Computed values

crystal & theory & remark & Q = E$_{f}$ + E$_{m}$ along [$\bar{1}$11] (E$_{f}$ = 0 if no defect must form) [eV] & Q = E$_{f}$ + E$_{m}$ along [1$\bar{4}$5] (E$_{f}$ = 0 if no defect must form) [eV] & activation energy in the easiest direction minus the bulk value [eV] \\
\hline
Cu self-diffusion along the Σ7 (321)[-111] symmetric tilt grain boundary in fcc Cu & RPBE & the same calculation in r2SCAN missed its lab check & 0.77 & 0.77 & -0.92 \\